Q: What does DD-PBE0 on HSE06 geometries give for Ti-site Ni in rutile (TiO2) (charge +2, spin 1, about Cs symmetry, nucleus: Ni with 6 O at 1.85 to 1.87 Å, part of the defect, 1.86 Å from the atom with the most spin) (remark: not checked against measurements; a lower, rearranged state exists; the ground state is unsure; the sign means little, as η is near 1)?
A: The C_Q(⁶¹Ni) is -5.18 MHz.